Computed values

amorphous InGaZnO4, O atom (bonded to 2 In, 1 Ga and 1 Zn; 3.01 Å from the defect) at an O vacancy holding one H (charge +1; as H on metal; the missing O was bonded to 2 In and 1 Zn; nearest metals In at 2.1 Å, In at 2.1 Å, Zn at 2.3 Å, Ga at 2.9 Å and Zn at 3.1 Å) by HSE06 on r²SCAN geometries (remark: such values missed their lab check; a learned potential made the glass; the structure isn't a minimum in HSE06; the sign means little, as η is near 1) -> C_Q (e²qQ/h) of ¹⁷O -2.61 MHz